Simulation summary

[a mean-field microkinetic model on RPBE//rev-vdW-DF2 (worse than guessing on published processes)] thermal ALD of Ni on Ni(111) from NiCp(NO), then HCOOH, doses: 10 Pa for 2 s then 100 Pa for 10 s, with 5 s purges (remark: this model missed its lab check; the model has no sink for the precursor's carbon, so any that stays limits growth; no growth of Ni, with solid C favoured; that may be false, as this functional puts deposition too far uphill): net growth per cycle (GPC) of Ni at 100 °C = 0.00 atoms/nm², net growth per cycle (GPC) of Ni at 200 °C = 0.00 atoms/nm², net growth per cycle (GPC) of Ni at 300 °C = 0.085 atoms/nm²